Simulation summary

According to r2SCAN+rVV10, Cs2CdPH in P21/m has a minimum cadmium–hydrogen bond distance d_min of 1.88 Å, a minimum cadmium–phosphorus bond distance d_min of 2.52 Å and a minimum cesium–hydrogen bond distance d_min of 3.05 Å.

According to r2SCAN meta-GGA, orthorhombic Ag5Au6Sb in Immm has a minimum silver–gold bond distance d_min of 2.85 Å and a minimum gold–antimony bond distance d_min of 2.97 Å.

At the r2SCAN+rVV10 level, orthorhombic CsK2BSe3 in Pmmn shows a minimum boron–selenium bond distance d_min of 1.95 Å, a minimum potassium–selenium bond distance d_min of 3.17 Å and a minimum cesium–selenium bond distance d_min of 3.74 Å.

According to r2SCAN meta-GGA, Fe2NiCu in Pmmm has a d_NN(Fe–Fe) of 2.44 Å and a minimum nickel–copper bond distance d_min of 2.49 Å.

At the r2SCAN meta-GGA level, monoclinic BaSrGa in C2/m shows a minimum strontium–gallium bond distance d_min of 3.31 Å and a minimum barium–gallium bond distance d_min of 3.50 Å.

At the r2SCAN meta-GGA level, hexagonal MnPtZn in P-62m shows a minimum platinum–zinc bond distance d_min of 2.60 Å and a minimum manganese–platinum bond distance d_min of 2.72 Å.

At the r2SCAN meta-GGA level, orthorhombic CaAuSi in Pnma shows a minimum gold–silicon bond distance d_min of 2.56 Å and a minimum calcium–silicon bond distance d_min of 3.04 Å.

At the r2SCAN+U level, triclinic ZnCr2VO6 in P1 shows a minimum vanadium–oxygen bond distance d_min of 1.80 Å, a minimum zinc–oxygen bond distance d_min of 1.95 Å and a minimum chromium–oxygen bond distance d_min of 1.96 Å.

At the r2SCAN meta-GGA level, trigonal NaLuCu2P2 in P-3m1 shows a minimum copper–phosphorus bond distance d_min of 2.28 Å, a minimum lutetium–phosphorus bond distance d_min of 2.87 Å and a minimum sodium–copper bond distance d_min of 3.06 Å.

According to r2SCAN meta-GGA, tetragonal Ca4Ga2N in I41/amd has a minimum calcium–nitrogen bond distance d_min of 2.35 Å and a d_NN(Ga–Ga) of 2.99 Å.

At the r2SCAN+rVV10 level, NaAg3ZrTe4 in P-43m shows a minimum zirconium–tellurium bond distance d_min of 2.75 Å, a minimum silver–tellurium bond distance d_min of 2.82 Å and a minimum sodium–tellurium bond distance d_min of 2.97 Å.

According to r2SCAN+rVV10, monoclinic K2CePu2S6 in C2/m has a minimum plutonium–sulfur bond distance d_min of 2.75 Å, a minimum cerium–sulfur bond distance d_min of 2.78 Å and a minimum potassium–sulfur bond distance d_min of 3.20 Å.

According to r2SCAN meta-GGA, tetragonal Y2Ni3CuSn4 in P-4m2 has a minimum nickel–tin bond distance d_min of 2.46 Å, a minimum copper–tin bond distance d_min of 2.55 Å and a minimum yttrium–tin bond distance d_min of 3.27 Å.

At the r2SCAN+rVV10 level, monoclinic Ba6As2PO in P21/c shows a minimum barium–oxygen bond distance d_min of 2.72 Å, a minimum barium–phosphorus bond distance d_min of 3.08 Å and a minimum barium–arsenic bond distance d_min of 3.30 Å.

At the r2SCAN+rVV10 level, TlLaBr4 in C2/c shows a minimum lanthanum–bromine bond distance d_min of 2.87 Å and a minimum thallium–bromine bond distance d_min of 3.22 Å.

At the r2SCAN meta-GGA level, cubic RhPtZn2 in Fm-3m shows a minimum platinum–zinc bond distance d_min of 2.61 Å and a minimum rhodium–zinc bond distance d_min of 2.61 Å.

According to r2SCAN meta-GGA, orthorhombic Ba3Ag2Au3 in Cmcm has a minimum silver–gold bond distance d_min of 2.81 Å and a minimum barium–gold bond distance d_min of 3.39 Å.

According to r2SCAN meta-GGA, Rb3Ca2PbF9 in P-3m1 has a minimum calcium–fluorine bond distance d_min of 2.22 Å, a minimum lead–fluorine bond distance d_min of 2.40 Å and a minimum rubidium–fluorine bond distance d_min of 3.19 Å.

According to r2SCAN meta-GGA, monoclinic Na3Tb2DyS6 in C2/m has a minimum dysprosium–sulfur bond distance d_min of 2.75 Å, a minimum terbium–sulfur bond distance d_min of 2.76 Å and a minimum sodium–sulfur bond distance d_min of 2.91 Å.

According to r2SCAN meta-GGA, Rb2KCuO2 in Pnnm has a minimum copper–oxygen bond distance d_min of 1.79 Å, a minimum rubidium–oxygen bond distance d_min of 2.73 Å and a minimum potassium–oxygen bond distance d_min of 2.87 Å.

According to r2SCAN meta-GGA, ScIr2O6 in P-31m has a minimum iridium–oxygen bond distance d_min of 1.98 Å and a minimum scandium–oxygen bond distance d_min of 2.13 Å.

At the r2SCAN meta-GGA level, L12 UTl3 shows a minimum uranium–thallium bond distance d_min of 3.36 Å.

At the r2SCAN+rVV10 level, monoclinic BaTeSe3 in P21/m shows a minimum tellurium–selenium bond distance d_min of 2.50 Å and a minimum barium–selenium bond distance d_min of 3.37 Å.

At the r2SCAN meta-GGA level, orthorhombic La3Fe8B6 in Fmmm shows a minimum iron–boron bond distance d_min of 2.04 Å, a minimum lanthanum–boron bond distance d_min of 2.88 Å and a minimum lanthanum–iron bond distance d_min of 2.96 Å.